Calculated properties

1. Sb2AsS2 (C2/m, monoclinic): r2SCAN+rVV10 strongest infrared line 109 cm⁻¹, strength of the strongest infrared line 988 km/mol per formula unit, strength per volume of all the infrared lines 23.40 km/mol per Å³, share of the strongest infrared line in the strength of all 34 %, highest vibration at Γ, without the longitudinal shift 327 cm⁻¹
2. Bi3Ga3Zr10(10-12) surface (P-62m, hexagonal): r²SCAN surface energy 1.46 J/m²
3. Y6TeO12 (R-3, rhombohedral): HSE06 calculated least direct gap 5.11 eV, calculated band gap with spin-orbit coupling 4.95 eV, density 5.52 g/cm³, energy above competing phases -37 meV/atom
4. MnCu3 (Pm-3m): r²SCAN density 8.23 g/cm³, energy above competing phases 51 meV/atom, cohesive energy 3.72 eV/atom, states at Fermi level 0.45 per eV per atom
5. CaIrF6 (R-3): r²SCAN calculated band gap 0.47 eV
6. Sb2AsTe (R-3m, rhombohedral): r²SCAN net magnetic moment 0.00 μB per atom
7. PrLaS3 (Pnma, orthorhombic): Boltzmann equation in r2SCAN+rVV10 share of the lattice thermal conductivity that is tunnelling between modes at 300 K by the Boltzmann equation in r2SCAN 6.53 %, ratio of the best direction's lattice thermal conductivity to the worst's at 300 K by the Boltzmann equation in r2SCAN 1.98, lattice thermal conductivity in its worst direction at 300 K by the Boltzmann equation in r2SCAN 2.12 W/(m K), mean width of the phonons, as a share of their frequency, at 300 K by the Boltzmann equation in r2SCAN 1.73 %, mean lattice thermal conductivity in r2SCAN with dispersion forces at 300 K 3.05 W/(m K)
8. Ag2AlBSe4 (I-4): BSE on r2SCAN linear dichroism of the B K edge 2.73 Mb